Computed values

- α-La2W2O9, W-site Ba (5-fold site), sublattice concentration 1/4: BLYP (remark: doubtful: it includes the strain energy of another functional's geometry) substitutional energy 7.3 eV
- Ga2AlAs2Sb (Pm): HSE06 hybrid DFT calculated largest Eg near the Fermi energy 1.082 eV, calculated occupied-unoccupied gap 1.082 eV
- NaLiO2 (Cm): PBEsol+D3 (remark: doubtful: the cell and its end members may not have kept one structure) mixing energy relative to LiO and NaO in the C2/m structure -2.531 meV per atom
- In3Al2AsSb4 (C2), (100) surface, 19.8 Å film: HSE06 hybrid DFT calculated Eg (direct) 1.304 eV